We ran r2SCAN+rVV10 on Ti2InN (P63/mmc) and found that its density is 6.58 g/cm³, its energy above competing phases is -54 meV/atom, its cohesive energy is 5.58 eV/atom and its states at Fermi level is 0.53 per eV per atom. As measured, Ti2InN (P63/mmc) has a density of 6.54 g/cm³ (theoretical density from lattice parameters).
When Th$_5$Ge$_2$S$_3$ (I4/mmm, No. 139) is calculated with DFT (PBE), the density is 9.16 g/cm³, the energy above competing phases is 15 meV/atom, the cohesive energy is 6.23 eV/atom and the states at Fermi level is 0.58 per eV per atom.
When Zr$_2$Co$_2$In (P4/mbm, No. 127) is calculated with r2SCAN meta-GGA, the density is 7.91 g/cm³, the energy above competing phases is -1 meV/atom, the cohesive energy is 4.99 eV/atom and the states at Fermi level is 0.74 per eV per atom.
We ran r2SCAN+rVV10 on KYSiSe$_4$ (P2$_1$, No. 4) and found that its density is 4.08 g/cm³, its energy above competing phases is -35 meV/atom and its cohesive energy is 4.41 eV/atom.